First-principles data

Calculations on RuGaF6 (R-3) with DFT (PBEsol) yield a C44 of 61.39 GPa, a largest on-site spin moment of 0.690 μB, a ν_VRH of 0.174, a longitudinal acoustic velocity (polycrystalline average) of 4.295 km s⁻¹, a shear sound speed (polycrystalline) of 2.697 km s⁻¹ and a Debye temperature derived from elastic moduli of 386.4 K.